the gas-phase insertion IrCl3 + SiF2 → Ir(SiClF2)Cl2 | ωB97X-D3(BJ) | Hirshfeld charge at the Ir center of the product 0.18 e | Hirshfeld charge at the Si center of the product 0.41 e